Relaxed structures from a DFT study of interstitial H in amorphous In-Sn-Zn oxide (In:Sn:Zn = 4:1:1)

They can include metastable forms and reference structures, such as a clean host or a free molecule. Learned potentials proposed many of the starting structures, and made any amorphous part.

A periodic cell (HIn40O90Sn10Zn10, charge +1), relaxed in r2SCAN:
151
Lattice="12.4089 0 0 0 12.4089 0 0 0 12.4089" pbc="T T T"
O 5.329 10.564 0.096
In 11.263 1.023 0.318
O 1.697 2.274 0.425
In 9.683 4.307 0.357
O 8.214 5.844 0.358
O 7.186 0.42 0.736
In 5.006 0.224 0.757
O 11.398 3.053 0.816
In 5.463 8.35 0.812
In 0.862 10.872 0.836
H 1.188 5.705 0.904
In 3.302 3.554 1.01
O 1.304 4.797 1.235
Zn 8.642 7.598 1.311
Sn 2.275 8.107 1.304
O 2.821 11.7 1.392
O 10.086 10.368 1.477
O 6.354 3.385 1.629
O 10.608 7.274 1.585
In 7.585 10.94 1.697
In 8.055 1.979 1.796
O 5.696 6.486 1.752
O 12.395 0.085 1.851
O 4.034 1.758 1.902
O 9.966 1.123 1.999
O 7.298 8.866 2.036
O 3.906 8.992 2.083
O 0.798 9.242 2.13
In 1.914 1 2.235
In 7.254 5.165 2.268
O 9.186 3.827 2.468
O 5.681 11.668 2.676
In 11.185 8.898 2.845
Zn 10.439 11.89 2.893
In 11.206 2.709 2.985
O 3.517 4.285 2.967
O 2.317 6.791 2.957
O 8.395 6.559 3.207
In 3.731 10.857 3.158
In 4.4 6.239 3.303
In 5.249 2.77 3.449
In 1.442 4.693 3.388
O 1.052 2.522 3.489
O 8.462 11.437 3.624
O 7.183 1.639 3.733
O 5.948 4.788 3.972
O 11.71 4.483 4.058
In 10.156 5.961 4.134
O 11.913 7.295 4.121
O 11.388 10.681 4.135
O 2.15 12.219 4.057
In 7.4 8.157 4.166
O 9.625 8.494 4.302
O 2.541 9.375 4.419
O 10.485 1.63 4.641
O 5.274 7.692 4.605
In 6.623 11.906 4.682
Zn 2.14 1.621 4.944
O 4.074 1.907 4.878
In 1.454 7.542 4.866
In 8.573 2.576 5.041
In 0.926 10.752 5.055
O 4.778 10.875 5.058
In 9.418 10.333 5.275
O 8.937 4.602 5.402
O 1.65 5.412 5.38
O 7.372 9.726 5.574
Sn 4.164 9.061 5.654
In 6.654 5.013 5.869
Zn 11.026 8.105 5.948
O 6.572 2.833 5.997
In 12.273 4.592 6.224
O 7.785 6.804 6.204
O 0.365 8.928 6.189
O 0.441 0.032 6.304
O 10.85 6.167 6.432
Sn 11.064 1.011 6.485
O 9.747 11.893 6.525
O 2.936 7.66 6.564
In 4.479 2.636 6.737
O 6.873 0.066 6.816
O 4.634 4.784 6.848
O 2.361 2.031 6.925
O 2.481 10.628 6.865
O 9.348 2.175 7.051
O 12.028 2.706 7.136
O 9.729 9.019 7.115
Zn 2.871 5.754 7.238
O 5.242 9.207 7.314
Sn 9.155 5.619 7.432
In 7.516 8.495 7.45
Sn 2.173 0.04 7.511
Zn 1.586 9.068 7.709
In 7.354 2.025 7.804
O 7.553 4.483 7.824
O 1.06 4.938 7.995
In 5.599 11.206 7.957
O 4.098 0.311 8.099
In 8.941 11.715 8.46
O 10.906 0.489 8.563
O 5.512 2.704 8.641
In 1.238 2.895 8.656
O 10.393 4.561 8.695
O 7.49 10.206 8.746
In 5.717 5.063 8.78
O 6.344 7.197 8.771
O 9.04 7.059 8.916
Zn 10.354 8.557 8.908
In 4.443 8.087 9
O 1.14 0.531 9.128
In 10.293 2.505 9.1
O 3.861 5.994 9.144
O 2.281 8.094 9.303
O 0.607 10.199 9.262
O 8.504 1.306 9.478
In 12.068 5.422 9.636
O 4.6 10.024 9.739
O 10.239 10.376 9.7
O 2.978 2.453 9.825
Sn 11.907 11.751 9.845
O 6.235 12.314 9.798
Sn 4.707 1.278 9.88
O 11.814 7.543 9.968
O 12.095 2.738 10.232
O 6.87 5.008 10.473
Sn 0.989 8.763 10.635
O 1.325 4.819 10.739
In 7.777 6.867 10.653
In 6.51 10.245 10.726
In 3.062 5.833 11.048
In 1.924 1.186 11.1
Zn 7.59 0.994 11.238
O 3.694 0.124 11.266
O 10.378 12.261 11.316
O 6.415 8.221 11.378
Zn 3.695 10.568 11.382
O 5.686 1.876 11.527
O 11.032 5.408 11.599
O 0.487 12.204 11.591
O 9.424 8.196 11.659
Sn 9.93 10.258 11.828
O 4.302 4.415 11.919
O 11.847 9.5 11.906
In 6.349 3.786 11.965
O 2.151 9.658 12.02
O 8.063 10.745 11.964
O 8.396 2.788 12.131
Zn 0.394 3.773 12.075
Sn 11.23 7.339 12.113
O 0.877 7.286 12.288
O 3.577 7.313 12.388

A periodic cell (HIn40O90Sn10Zn10, charge +1), relaxed in HSE06:
151
Lattice="12.4089 0 0 0 12.4089 0 0 0 12.4089" pbc="T T T"
O 5.362 10.579 0.112
In 11.257 0.995 0.349
O 1.704 2.269 0.416
In 9.678 4.301 0.352
O 8.224 5.848 0.362
O 7.173 0.437 0.73
In 5.004 0.243 0.754
O 11.387 3.024 0.801
In 5.465 8.337 0.818
In 0.868 10.86 0.819
H 1.189 5.692 0.937
In 3.278 3.555 1.034
O 1.287 4.79 1.275
Zn 8.657 7.605 1.31
Sn 2.277 8.104 1.302
O 2.812 11.706 1.39
O 10.138 10.357 1.481
O 6.369 3.405 1.626
O 10.619 7.306 1.571
In 7.517 10.945 1.687
O 12.406 0.065 1.839
In 8.055 1.984 1.787
O 5.704 6.49 1.766
O 4.033 1.768 1.897
O 9.962 1.119 2.015
O 7.3 8.869 2.044
O 3.901 9.005 2.055
O 0.807 9.239 2.113
In 1.902 0.991 2.23
In 7.265 5.177 2.269
O 9.196 3.823 2.441
O 5.658 11.699 2.669
In 11.2 8.898 2.853
Zn 10.412 11.86 2.887
In 11.193 2.713 2.986
O 3.512 4.295 2.974
O 2.334 6.797 2.956
In 3.717 10.85 3.14
O 8.411 6.556 3.221
In 4.406 6.23 3.302
In 5.26 2.78 3.431
In 1.44 4.684 3.41
O 1.054 2.518 3.476
O 8.418 11.41 3.617
O 7.19 1.663 3.722
O 5.956 4.788 3.974
O 2.15 12.218 4.048
O 11.701 4.47 4.066
O 11.908 7.287 4.111
O 11.385 10.679 4.149
In 10.162 5.953 4.152
In 7.413 8.16 4.158
O 9.632 8.512 4.31
O 2.535 9.371 4.418
O 10.475 1.639 4.646
O 5.282 7.688 4.586
In 6.594 11.905 4.665
Zn 2.159 1.612 4.935
O 4.084 1.956 4.871
In 1.447 7.545 4.853
In 8.572 2.577 5.041
O 4.783 10.826 4.999
In 0.927 10.759 5.061
In 9.4 10.335 5.283
O 8.924 4.595 5.394
O 1.615 5.417 5.38
Sn 4.168 9.039 5.627
O 7.377 9.693 5.587
In 6.685 5.003 5.86
Zn 11.019 8.112 5.946
O 6.594 2.837 6.005
In 12.258 4.597 6.241
O 7.79 6.8 6.225
O 0.366 8.921 6.171
O 0.427 0.039 6.303
O 10.827 6.159 6.413
Sn 11.054 0.998 6.475
O 2.938 7.651 6.533
O 9.725 11.89 6.54
In 4.493 2.674 6.716
O 6.784 0.064 6.765
O 2.443 10.653 6.838
O 2.386 2 6.927
O 4.649 4.798 6.858
O 9.335 2.153 7.044
O 12.018 2.697 7.111
O 9.73 9.016 7.136
Zn 2.866 5.765 7.251
O 5.199 9.23 7.306
Sn 9.145 5.64 7.443
Sn 2.157 0.036 7.526
In 7.524 8.503 7.452
Zn 1.577 9.086 7.694
In 7.337 1.955 7.78
O 7.549 4.51 7.826
O 1.063 4.908 8.005
In 5.601 11.199 7.98
O 4.057 0.235 8.167
In 8.99 11.691 8.495
O 10.919 0.478 8.57
O 5.508 2.661 8.602
In 1.235 2.865 8.629
O 10.386 4.574 8.668
O 7.498 10.224 8.742
In 5.735 5.108 8.761
O 6.338 7.237 8.772
O 9.026 7.055 8.936
Zn 10.353 8.541 8.938
In 10.289 2.514 9.041
In 4.436 8.105 8.985
O 1.128 0.536 9.135
O 3.874 6.016 9.159
O 2.288 8.132 9.285
O 0.595 10.199 9.275
O 8.517 1.294 9.451
In 12.069 5.353 9.671
O 10.247 10.374 9.722
O 2.969 2.432 9.816
O 4.645 10.002 9.772
O 6.239 12.318 9.796
Sn 4.705 1.27 9.864
Sn 11.912 11.747 9.863
O 11.836 7.511 9.981
O 12.076 2.848 10.149
O 6.813 5.045 10.492
Sn 0.993 8.754 10.63
In 7.776 6.869 10.669
In 6.537 10.248 10.743
O 1.335 4.857 10.796
In 1.952 1.172 11.107
In 3.091 5.822 11.058
Zn 7.575 1.028 11.219
O 3.718 0.13 11.281
O 10.405 12.243 11.335
O 6.465 8.238 11.42
Zn 3.721 10.565 11.4
O 5.688 1.898 11.49
O 11.025 5.409 11.621
O 9.455 8.202 11.649
O 0.498 12.22 11.587
O 11.862 9.508 11.887
Sn 9.946 10.249 11.852
In 6.331 3.792 11.967
O 4.289 4.409 11.961
O 2.155 9.657 12.001
O 8.086 10.74 11.99
O 8.379 2.804 12.129
Zn 0.403 3.77 12.099
Sn 11.246 7.338 12.109
O 0.878 7.304 12.298
O 3.576 7.311 12.391

A periodic cell (In40O90Sn10Zn10), relaxed in r2SCAN:
150
Lattice="12.4089 0 0 0 12.4089 0 0 0 12.4089" pbc="T T T"
O 5.349 10.591 0.094
In 11.406 1.126 0.266
In 9.692 4.328 0.355
O 8.236 5.872 0.356
O 1.641 2.241 0.469
In 5.013 0.245 0.769
O 7.204 0.439 0.781
In 5.442 8.338 0.813
In 0.912 10.833 0.812
O 11.433 3.15 0.858
In 3.261 3.583 1.101
O 1.58 4.898 1.259
Zn 8.659 7.628 1.299
Sn 2.248 7.956 1.28
O 2.843 11.693 1.391
O 10.032 10.354 1.472
O 6.382 3.383 1.645
O 10.625 7.293 1.569
In 7.592 10.941 1.683
O 12.406 0.035 1.817
In 8.101 1.991 1.815
O 5.693 6.479 1.769
O 4.039 1.766 1.922
O 10.037 1.159 1.954
O 7.292 8.871 2.027
O 3.855 8.966 2.029
O 0.798 9.164 2.074
In 1.912 0.981 2.235
In 7.274 5.176 2.264
O 9.189 3.85 2.478
O 5.679 11.655 2.673
In 11.201 8.89 2.846
Zn 10.483 11.89 2.804
In 11.224 2.721 3.001
O 2.369 6.81 3.03
O 3.588 4.258 3.104
In 3.733 10.817 3.135
O 8.418 6.576 3.201
In 1.456 4.725 3.336
In 4.431 6.211 3.354
O 1.056 2.515 3.5
In 5.268 2.777 3.474
O 8.466 11.459 3.606
O 7.201 1.648 3.748
O 6.027 4.792 3.998
O 11.712 4.494 4.06
In 10.157 5.954 4.147
O 11.906 7.291 4.135
O 11.402 10.689 4.096
O 2.165 12.223 4.054
In 7.411 8.162 4.165
O 9.633 8.511 4.305
O 2.539 9.384 4.419
O 5.295 7.699 4.611
O 10.474 1.664 4.655
In 6.618 11.91 4.668
Zn 2.18 1.651 4.923
O 4.126 1.854 4.909
In 1.454 7.539 4.878
In 0.931 10.771 5.042
O 4.783 10.858 5.042
In 8.567 2.591 5.069
In 9.421 10.36 5.241
O 8.958 4.61 5.439
O 1.645 5.402 5.37
O 7.379 9.733 5.568
Sn 4.163 9.056 5.652
In 6.656 5.021 5.914
O 6.58 2.839 6.03
Zn 11.014 8.114 5.957
In 12.287 4.59 6.212
O 7.798 6.814 6.212
O 0.356 8.949 6.169
O 0.429 0.044 6.289
Sn 11.06 1.027 6.488
O 10.864 6.175 6.469
O 2.941 7.646 6.542
O 9.729 11.916 6.494
O 6.861 0.056 6.803
In 4.474 2.634 6.761
O 2.479 10.66 6.85
O 2.346 2.07 6.915
O 4.627 4.786 6.874
O 9.334 2.178 7.081
O 12.015 2.721 7.148
O 9.727 9.052 7.12
Zn 2.855 5.754 7.26
O 5.228 9.2 7.321
Sn 2.168 0.077 7.486
Sn 9.166 5.614 7.457
In 7.507 8.494 7.452
Zn 1.563 9.117 7.687
In 7.343 1.981 7.823
O 7.544 4.511 7.856
In 5.581 11.202 7.948
O 1.044 4.949 8
O 4.097 0.337 8.072
In 8.959 11.682 8.439
O 10.899 0.466 8.538
O 5.523 2.707 8.662
In 1.197 2.909 8.697
O 10.377 4.548 8.746
O 7.486 10.198 8.739
In 5.693 5.063 8.818
O 6.32 7.197 8.786
O 9.027 7.073 8.922
Zn 10.351 8.578 8.907
In 4.413 8.076 9.021
O 1.153 0.549 9.111
In 10.276 2.476 9.136
O 3.826 5.98 9.197
O 2.264 8.124 9.231
O 0.584 10.219 9.234
O 8.499 1.263 9.494
In 12.053 5.448 9.64
O 4.597 10.017 9.748
O 10.24 10.401 9.707
O 2.99 2.468 9.799
O 6.209 12.3 9.759
Sn 4.704 1.273 9.884
O 11.798 7.567 9.927
Sn 11.927 11.79 9.851
O 12.052 2.585 10.268
O 6.84 5.017 10.514
Sn 1 8.784 10.597
O 1.286 4.709 10.699
In 7.776 6.867 10.666
In 6.51 10.248 10.718
In 1.912 1.261 11.107
In 3.011 5.736 11.111
O 3.676 0.155 11.273
Zn 7.63 0.952 11.271
O 10.439 12.304 11.342
O 6.446 8.24 11.408
Zn 3.702 10.602 11.39
O 5.732 1.829 11.522
O 11.055 5.44 11.612
O 0.551 12.188 11.575
O 9.428 8.233 11.658
Sn 9.939 10.304 11.821
O 4.285 4.319 11.934
O 11.848 9.529 11.892
O 8.076 10.843 11.905
In 6.334 3.75 11.981
O 2.176 9.652 11.975
O 8.415 2.801 12.134
O 0.89 7.317 12.147
Sn 11.247 7.384 12.097
Zn 0.464 4.064 12.332
O 3.591 7.277 12.348

A periodic cell (HIn40O90Sn10Zn10, charge -1), relaxed in r2SCAN:
151
Lattice="12.4089 0 0 0 12.4089 0 0 0 12.4089" pbc="T T T"
O 3.607 7.271 0.004
O 5.316 10.585 0.092
In 11.434 1.149 0.308
O 8.325 5.77 0.395
O 1.498 2.255 0.506
In 4.944 0.242 0.781
O 7.131 0.397 0.798
O 11.244 3.222 0.794
In 5.446 8.32 0.844
In 0.932 10.86 0.787
In 3.125 3.599 1.159
O 1.467 4.915 1.343
Zn 8.67 7.571 1.302
Sn 2.248 7.975 1.32
O 2.84 11.71 1.421
O 10.046 10.373 1.486
O 10.636 7.351 1.553
O 6.325 3.381 1.725
In 7.554 10.923 1.69
O 12.398 0.014 1.839
O 5.78 6.453 1.789
O 10.024 1.157 1.938
O 3.964 1.788 1.928
In 8.033 1.913 1.89
O 7.314 8.849 2.033
O 3.87 8.97 2.058
O 0.824 9.221 2.085
In 1.873 0.986 2.268
In 7.367 5.096 2.32
O 5.639 11.632 2.673
In 11.21 8.938 2.828
Zn 10.48 11.92 2.822
O 8.991 3.588 2.938
In 11.099 2.791 3.001
O 3.552 4.28 3.143
O 2.4 6.822 3.054
O 8.463 6.571 3.207
In 3.718 10.82 3.157
In 4.464 6.211 3.343
In 1.396 4.749 3.41
O 1.03 2.534 3.517
In 5.223 2.804 3.484
O 8.445 11.48 3.592
O 7.087 1.574 3.813
O 6.036 4.812 4.045
O 11.665 4.522 4.09
O 11.971 7.35 4.052
O 11.382 10.711 4.117
O 2.157 12.243 4.089
In 10.206 6.073 4.214
In 7.412 8.145 4.174
O 9.658 8.527 4.342
O 2.533 9.4 4.432
O 10.462 1.61 4.647
O 5.288 7.729 4.607
In 6.576 11.975 4.661
Zn 2.175 1.701 4.933
O 4.138 1.851 4.926
In 1.46 7.555 4.892
In 8.585 2.676 4.982
In 0.917 10.778 5.034
O 4.771 10.887 5.068
In 9.375 10.412 5.229
O 1.583 5.437 5.412
O 9.004 4.681 5.539
O 7.368 9.745 5.55
Sn 4.161 9.083 5.671
In 6.683 5.038 5.962
Zn 11.008 8.262 5.986
O 6.646 2.873 6.063
O 7.78 6.862 6.212
O 0.373 8.98 6.189
In 12.203 4.648 6.311
O 0.425 12.38 6.348
O 10.868 6.343 6.374
Sn 11.066 1.034 6.49
O 9.744 11.912 6.538
O 2.962 7.648 6.556
O 6.843 0.066 6.812
In 4.538 2.592 6.783
O 2.407 2.022 6.902
O 4.654 4.763 6.91
O 2.558 10.611 6.878
O 12.154 2.675 7.001
O 9.401 2.234 7.098
Zn 2.892 5.738 7.237
O 9.68 9.097 7.178
O 5.261 9.193 7.327
Sn 9.222 5.655 7.43
In 7.493 8.538 7.44
Sn 2.199 0.032 7.474
Zn 1.583 9.112 7.71
In 7.413 1.965 7.817
O 7.602 4.561 7.925
O 1.164 4.946 8.001
In 5.598 11.21 7.977
O 4.119 0.337 8.075
O 10.738 4.606 8.36
In 8.987 11.681 8.485
O 10.932 0.532 8.564
In 1.244 2.876 8.585
O 5.577 2.683 8.681
O 6.375 7.205 8.817
O 7.484 10.208 8.772
In 5.731 5.028 8.856
Zn 10.342 8.587 8.946
O 9.114 7.006 8.979
In 4.439 8.066 9.017
O 1.211 0.527 9.098
In 10.313 2.551 9.156
O 3.889 5.991 9.229
O 0.617 10.242 9.243
O 2.278 8.105 9.254
O 8.475 1.16 9.487
In 12.186 5.515 9.598
O 4.598 10.004 9.742
O 10.274 10.423 9.726
O 3.014 2.521 9.767
O 6.152 12.277 9.838
Sn 4.67 1.275 9.9
O 11.842 7.617 9.914
Sn 11.96 11.827 9.854
O 12.219 2.587 10.2
H 9.478 3.634 10.36
O 6.785 5.029 10.622
In 7.759 6.88 10.642
Sn 1.022 8.812 10.609
In 6.502 10.245 10.747
O 1.31 4.777 10.782
In 1.838 1.403 11.078
In 3.042 5.772 11.125
O 3.579 0.198 11.275
Zn 7.556 0.94 11.273
Zn 3.692 10.654 11.348
O 6.452 8.236 11.441
O 10.465 12.329 11.364
O 11.125 5.493 11.522
O 5.65 1.826 11.56
O 9.434 8.243 11.633
O 0.572 12.232 11.576
Sn 9.954 10.337 11.84
O 11.86 9.557 11.898
O 8.081 10.835 11.922
O 4.198 4.307 12.013
O 2.204 9.67 11.976
In 6.22 3.74 12.075
Sn 11.256 7.413 12.09
In 9.6 4.208 12.175
O 0.899 7.356 12.176
O 8.205 2.705 12.282
Zn 0.356 4.172 12.372

A periodic cell (HIn40O90Sn10Zn10, charge -1), relaxed in HSE06:
151
Lattice="12.4089 0 0 0 12.4089 0 0 0 12.4089" pbc="T T T"
Zn 0.367 4.168 0.021
O 3.606 7.291 0.016
O 5.35 10.587 0.109
In 11.387 1.103 0.352
O 8.33 5.742 0.404
O 1.53 2.267 0.488
In 4.935 0.257 0.776
O 7.111 0.406 0.783
O 11.238 3.168 0.784
In 0.935 10.86 0.764
In 5.452 8.301 0.855
In 3.116 3.618 1.177
Zn 8.68 7.565 1.291
Sn 2.254 7.982 1.337
O 1.45 4.89 1.417
O 2.827 11.725 1.414
O 10.643 7.38 1.531
O 10.117 10.361 1.495
O 6.343 3.394 1.718
In 7.473 10.922 1.682
O 0.001 0.006 1.831
O 5.79 6.45 1.802
O 3.962 1.802 1.914
In 8.024 1.908 1.883
O 10.008 1.14 1.976
O 7.317 8.848 2.046
O 3.872 8.991 2.037
O 0.843 9.239 2.074
In 1.866 0.991 2.261
In 7.381 5.101 2.327
O 5.602 11.668 2.659
In 11.232 8.939 2.83
Zn 10.473 11.887 2.826
O 8.989 3.572 2.929
In 11.084 2.782 3.018
O 2.43 6.832 3.054
In 3.693 10.818 3.141
O 3.558 4.285 3.157
O 8.484 6.571 3.214
In 4.475 6.199 3.342
O 1.036 2.516 3.522
In 5.225 2.81 3.459
In 1.393 4.722 3.455
O 8.388 11.448 3.585
O 7.079 1.582 3.802
O 6.046 4.804 4.043
O 11.987 7.337 4.006
O 11.653 4.505 4.092
O 11.385 10.712 4.14
O 2.147 12.232 4.074
In 10.23 6.075 4.202
In 7.438 8.147 4.174
O 9.678 8.552 4.352
O 2.534 9.394 4.437
O 5.308 7.713 4.591
In 6.538 11.991 4.634
O 10.438 1.613 4.664
Zn 2.18 1.661 4.94
O 4.143 1.888 4.916
In 1.454 7.558 4.873
In 8.582 2.691 4.968
O 4.78 10.836 5.006
In 0.923 10.784 5.057
In 9.356 10.428 5.229
O 1.543 5.451 5.421
O 8.985 4.687 5.528
Sn 4.179 9.052 5.633
O 7.384 9.712 5.569
In 6.708 5.037 5.946
Zn 10.992 8.284 5.995
O 6.671 2.877 6.061
O 7.778 6.873 6.218
O 0.373 8.965 6.171
In 12.176 4.67 6.346
O 10.843 6.359 6.327
O 0.411 12.39 6.365
Sn 11.057 1.036 6.496
O 2.972 7.642 6.53
O 9.725 11.916 6.556
In 4.551 2.641 6.745
O 6.744 0.056 6.766
O 2.502 10.636 6.85
O 2.447 1.966 6.913
O 12.167 2.671 6.935
O 4.663 4.779 6.912
O 9.386 2.223 7.097
Zn 2.874 5.748 7.249
O 9.689 9.102 7.219
O 5.229 9.212 7.311
Sn 9.205 5.694 7.403
In 7.51 8.552 7.445
Sn 2.168 0.015 7.526
Zn 1.581 9.114 7.691
In 7.39 1.877 7.771
O 7.587 4.613 7.905
O 1.173 4.919 8.015
In 5.599 11.192 8.009
O 4.063 0.228 8.178
O 10.712 4.646 8.29
In 1.253 2.842 8.53
In 9.031 11.654 8.515
O 10.938 0.54 8.591
O 5.567 2.634 8.623
In 5.746 5.063 8.832
O 6.373 7.245 8.82
O 7.491 10.224 8.774
O 9.094 7.005 8.979
In 4.435 8.081 8.986
Zn 10.358 8.55 8.989
O 1.17 0.567 9.128
In 10.254 2.598 9.094
O 3.91 6.012 9.238
O 2.294 8.146 9.24
O 0.613 10.254 9.26
O 8.465 1.142 9.448
In 12.178 5.332 9.663
O 3.008 2.491 9.766
O 4.655 9.972 9.771
O 10.282 10.412 9.752
Sn 4.681 1.265 9.881
O 11.871 7.553 9.947
Sn 11.945 11.813 9.877
O 6.162 12.272 9.854
O 12.147 2.889 10.016
H 9.428 3.668 10.33
O 6.753 5.048 10.617
In 7.749 6.879 10.625
Sn 1.022 8.795 10.602
In 6.535 10.236 10.77
O 1.355 4.832 10.883
In 1.906 1.374 11.106
In 3.095 5.784 11.136
Zn 7.534 0.972 11.248
O 3.626 0.191 11.293
Zn 3.728 10.633 11.358
O 10.462 12.303 11.384
O 5.655 1.867 11.515
O 6.51 8.239 11.489
O 11.132 5.47 11.572
O 9.474 8.234 11.614
O 0.55 12.292 11.578
O 11.879 9.576 11.876
O 2.195 9.698 11.936
Sn 9.969 10.309 11.869
O 8.101 10.795 11.972
In 6.224 3.756 12.077
O 4.215 4.335 12.067
Sn 11.28 7.397 12.08
In 9.602 4.191 12.174
O 0.907 7.392 12.213
O 8.209 2.701 12.281

A periodic cell (HIn40O90Sn10Zn10, charge +1), relaxed in r2SCAN:
151
Lattice="12.4089 0 0 0 12.4089 0 0 0 12.4089" pbc="T T T"
O 5.338 10.628 0.089
In 11.37 1.257 0.244
O 8.229 5.939 0.332
In 9.741 4.42 0.415
H 4.274 6.52 0.432
O 1.665 2.238 0.475
In 5.045 0.244 0.802
In 0.891 10.818 0.816
O 7.239 0.471 0.863
In 5.561 8.59 0.95
O 11.453 3.28 1.058
In 3.308 3.547 1.071
O 1.641 4.887 1.141
Sn 2.191 7.939 1.233
Zn 8.67 7.701 1.286
O 2.832 11.648 1.4
O 9.952 10.371 1.476
O 6.39 3.439 1.592
O 5.504 6.539 1.63
O 10.637 7.249 1.587
O 12.391 0.086 1.757
In 8.148 2.087 1.814
In 7.713 11.029 1.765
O 4.074 1.754 1.933
O 10.054 1.214 1.996
O 3.799 8.936 1.974
O 7.334 8.963 2.079
O 0.731 9.127 2.058
In 1.93 0.961 2.204
In 7.169 5.293 2.155
O 9.172 4.069 2.533
O 5.688 11.607 2.7
Zn 10.53 11.918 2.794
In 11.161 8.868 2.894
O 2.305 6.811 2.98
In 11.382 2.61 3.078
O 3.617 4.285 3.061
O 8.334 6.658 3.147
In 3.705 10.812 3.154
In 1.479 4.716 3.253
In 4.392 6.258 3.366
O 1.15 2.506 3.493
In 5.328 2.821 3.454
O 7.267 1.769 3.723
O 8.495 11.55 3.691
In 10.099 5.755 3.805
O 11.777 4.458 4.04
O 6.034 4.88 3.959
O 11.413 10.706 4.072
O 2.145 12.223 4.051
O 11.762 7.186 4.204
In 7.439 8.194 4.256
O 9.59 8.605 4.302
O 2.503 9.38 4.396
O 5.268 7.758 4.571
O 10.528 1.695 4.741
In 6.598 11.88 4.708
In 1.387 7.54 4.84
Zn 2.277 1.628 4.9
O 4.216 1.843 4.875
In 8.627 2.648 5.094
In 0.902 10.788 5.068
O 4.732 10.874 5.068
O 1.671 5.422 5.295
In 9.446 10.415 5.298
O 9.149 4.681 5.488
O 7.365 9.801 5.613
Sn 4.115 9.071 5.66
In 6.666 5.069 5.892
Zn 10.928 7.982 5.944
O 6.636 2.898 6.009
O 0.292 8.922 6.121
In 12.292 4.648 6.162
O 7.782 6.843 6.192
O 0.396 0.054 6.35
O 2.906 7.655 6.517
Sn 11.059 1.108 6.619
O 9.762 11.941 6.589
In 4.547 2.629 6.722
O 6.784 0.099 6.801
O 4.652 4.793 6.845
O 2.423 10.647 6.837
O 2.431 2.042 6.879
O 11.052 6.204 6.952
O 9.336 2.231 7.128
Zn 2.876 5.758 7.146
O 9.701 9.017 7.105
O 12.097 2.795 7.191
O 5.192 9.187 7.329
Sn 2.129 0.061 7.516
Sn 9.216 5.554 7.518
In 7.5 8.477 7.482
Zn 1.494 9.083 7.648
In 7.368 1.98 7.818
O 7.536 4.539 7.831
O 1.125 5.007 7.928
In 5.561 11.187 7.943
O 4.038 0.265 8.144
In 8.963 11.663 8.499
O 10.877 0.547 8.645
O 5.533 2.669 8.646
In 1.364 2.993 8.573
O 7.47 10.185 8.74
In 5.696 5.074 8.804
O 6.284 7.215 8.841
O 10.309 4.426 8.92
Zn 10.335 8.568 8.878
O 9.004 7.049 8.957
In 4.345 8.058 9.002
O 1.099 0.708 9.097
O 3.799 5.944 9.165
O 2.202 8.093 9.201
O 0.615 10.274 9.215
In 10.188 2.422 9.495
In 11.997 5.543 9.463
O 8.433 1.197 9.55
O 10.259 10.39 9.702
O 3.018 2.516 9.829
O 4.547 9.964 9.793
O 6.165 12.238 9.77
Sn 4.695 1.246 9.891
O 11.779 7.606 9.921
Sn 11.935 11.819 9.895
O 1.121 4.501 10.522
O 6.851 4.991 10.489
Sn 0.989 8.818 10.576
In 7.742 6.859 10.694
In 6.476 10.193 10.701
O 11.819 2.283 10.818
In 2.892 5.467 10.958
In 1.863 1.283 11.095
O 3.65 0.184 11.299
Zn 7.585 0.675 11.289
Zn 3.657 10.644 11.409
O 10.507 12.229 11.419
O 5.774 1.754 11.524
O 6.461 8.248 11.515
O 0.699 12.038 11.519
O 11.09 5.459 11.59
O 9.42 8.259 11.71
Sn 9.918 10.305 11.816
O 8.061 10.962 11.803
In 6.408 3.661 11.909
O 4.323 4.293 11.891
O 11.845 9.497 11.908
O 2.219 9.532 12.017
O 0.914 7.271 12.091
Sn 11.259 7.387 12.095
O 8.523 2.855 12.162
Zn 0.402 4.036 12.303
O 3.549 6.986 12.336
